intermetallic Pd₂ZnAl (Fm3̄m), (1 1 0) surface plane / r²SCAN / workfunction 4.81 eV
K₄Na₁₄Ba₉O₁₈ (potassium sodium barium oxide) (C2/m) / r2SCAN with spin-orbit coupling / r²SCAN spin-splitting energy ΔE at the VBM 0.000 meV / linear spin-splitting coefficient at the valence band maximum (r2SCAN) 0.00 eV Å / Rashba character of the spin texture around the valence band maximum in r²SCAN 0.00 % / CBM spin splitting (r2SCAN) 0.000 meV / r²SCAN linear spin-splitting constant α_CBM 0.00 eV Å
SrTh4(AsO4)6 (P1) / r²SCAN / E_f -2.49 eV atom⁻¹
KTa3Te3 (P63/m) / a learned potential, on a structure that the potential relaxed and DFT didn't / volume after relaxation with a machine-learning interatomic potential instead of DFT 27.23 Å³/atom / MLIP formation energy (MLIP-relaxed structure, no DFT relaxation) -0.462 eV atom⁻¹ / MLIP energy above competing phases (MLIP-relaxed structure, no DFT relaxation) 81 meV per atom